Simulation summary

Au₁₃Pt₂ (P1̄), neutral O interstitial defect, 30-atom cell, Pt-rich growth conditions by r2SCAN → formation enthalpy 1.22 eV
InCuPt₂ (I4/mmm), neutral Cu antisite on the Pt site, 32-atom cell, chemical potentials of the pure elements by r2SCAN → formation enthalpy 0.75 eV
Zn₆MgO₇ (Imm2), neutral missing O atom (site 2 of 4), 28-atom cell, chemical potentials of the pure elements by MACE-MPA-0 (machine-learned potential) → formation enthalpy 4.75 eV
Zn₂PBr (I4̄2d), neutral missing Zn atom, 32-atom cell, chemical potentials of the pure elements by HSE06 (remark: doubtful: it includes the strain energy of another functional's geometry) → formation enthalpy 1.51 eV